DFT (r2SCAN) run on titanium disilicide (space group Fddd), free-standing 1.24 nm thick (111) film, axes labelled so that a is shortest and c longest, 20-layer slab, both surfaces Si-terminated, cut plane 0.28 Å above the next Si layer, 4.4 O atoms/nm² in an ordered overlayer on the upper surface, T = 300 K, transport along [10-1] (remark: not checked against measurements; partly reconstructed from the ideal cut) finished: conductance per unit width in the ballistic limit (Fermi energy shifted by -0.2 eV) = 6.75 G₀/nm, conductance per unit width in the ballistic limit (Fermi energy shifted by -0.1 eV) = 6.11 G₀/nm, conductance per unit width in the ballistic limit (Fermi energy shifted by +0.1 eV) = 5.29 G₀/nm, conductance per unit width in the ballistic limit (Fermi energy shifted by +0.2 eV) = 4.59 G₀/nm
r²SCAN on rescaled PBEsol geometries run on platinum (space group Fm-3m), free-standing 1.13 nm thick (111) film, 5 atomic planes, ordered array of 7.5 N adatoms per nm² on the upper surface, at 300 K, current flow in the [10-1] direction (remark: not checked against measurements) finished: conductance per unit width in the ballistic limit (Fermi energy shifted by -0.2 eV) = 18.7 G₀/nm, conductance per unit width in the ballistic limit (Fermi energy shifted by -0.1 eV) = 19.4 G₀/nm, conductance per unit width in the ballistic limit (Fermi energy shifted by +0.1 eV) = 15.7 G₀/nm, conductance per unit width in the ballistic limit (Fermi energy shifted by +0.2 eV) = 13.4 G₀/nm
DFT (r2SCAN) run on niobium disilicide (space group P6222), free-standing 1.62 nm thick (10-10) film, 23-layer slab, Si-terminated on both sides, outermost Si–Si interlayer spacing 0.66 Å before relaxation, transport along [1-210] at 300 K (remark: not checked against measurements) finished: conductance per unit width in the ballistic limit = 4.75 G₀/nm, ballistic Landauer conductance per cross-sectional area G/A = 0.227 ×10¹⁵ S/m², ballistic conductance per unit area normalised by its bulk value = 0.636, conductivity relative to bulk at the same constant relaxation time = 0.374
PBEsol on rescaled r²SCAN geometries run on CuAl2 (space group I4/mcm), free-standing 3.11 nm thick (110) film, 29 atomic layers, both faces Al-terminated and cut 1.35 Å above the next Al layer, with 4.9 N atoms/nm² adsorbed in an ordered layer on the top face, 300 K, current along [1-1-1] (remark: not checked against measurements) finished: conductance per unit width in the ballistic limit (Fermi energy shifted by -0.2 eV) = 24.5 G₀/nm, conductance per unit width in the ballistic limit (Fermi energy shifted by -0.1 eV) = 23.5 G₀/nm, conductance per unit width in the ballistic limit (Fermi energy shifted by +0.1 eV) = 24.2 G₀/nm, conductance per unit width in the ballistic limit (Fermi energy shifted by +0.2 eV) = 24.6 G₀/nm
PBEsol + non-self-consistent spin-orbit coupling on rescaled r²SCAN geometries run on OsAl (space group Pm-3m), free-standing 1.05 nm thick (100) film, thickness 7 atomic layers, two Al-terminated surfaces, T = 300 K, I ∥ [010] (remark: not checked against measurements) finished: conductance per unit width in the ballistic limit (Fermi energy shifted by -0.2 eV) = 12.3 G₀/nm, conductance per unit width in the ballistic limit (Fermi energy shifted by -0.1 eV) = 12.4 G₀/nm, conductance per unit width in the ballistic limit (Fermi energy shifted by +0.1 eV) = 10.4 G₀/nm, conductance per unit width in the ballistic limit (Fermi energy shifted by +0.2 eV) = 8.24 G₀/nm
PBEsol + non-self-consistent spin-orbit coupling on rescaled r²SCAN geometries run on diplatinum silicide (space group I4/mmm), free-standing 1.43 nm thick (112) film, at 300 K, for charge transport in the [1-10] direction in a slab of 7 atomic planes (remark: not checked against measurements) finished: conductance per unit width in the ballistic limit (Fermi energy shifted by -0.2 eV) = 5.85 G₀/nm, conductance per unit width in the ballistic limit (Fermi energy shifted by -0.1 eV) = 6.20 G₀/nm, conductance per unit width in the ballistic limit (Fermi energy shifted by +0.1 eV) = 6.29 G₀/nm, conductance per unit width in the ballistic limit (Fermi energy shifted by +0.2 eV) = 5.70 G₀/nm
DFT (r2SCAN) run on Al2Sc (space group Fd-3m), free-standing 0.65 nm thick (111) film, 5 atomic layers, both faces Al-terminated and cut 1.64 Å above the next Sc layer, 300 K, current along [10-1] (remark: not checked against measurements; very sensitive to the Fermi level) finished: conductance per unit width in the ballistic limit (Fermi energy shifted by -0.2 eV) = 5.83 G₀/nm, conductance per unit width in the ballistic limit (Fermi energy shifted by -0.1 eV) = 5.80 G₀/nm, conductance per unit width in the ballistic limit (Fermi energy shifted by +0.1 eV) = 2.66 G₀/nm, conductance per unit width in the ballistic limit (Fermi energy shifted by +0.2 eV) = 2.83 G₀/nm
PBEsol on rescaled r²SCAN geometries run on Pd2Al3 (space group P-3m1), free-standing 1.48 nm thick (11-20) film, at 300 K, for charge transport in the [0001] direction in a slab of 7 atomic planes (remark: not checked against measurements) finished: conductance per unit width in the ballistic limit (Fermi energy shifted by -0.2 eV) = 10.3 G₀/nm, conductance per unit width in the ballistic limit (Fermi energy shifted by -0.1 eV) = 10.4 G₀/nm, conductance per unit width in the ballistic limit (Fermi energy shifted by +0.1 eV) = 10.0 G₀/nm, conductance per unit width in the ballistic limit (Fermi energy shifted by +0.2 eV) = 9.79 G₀/nm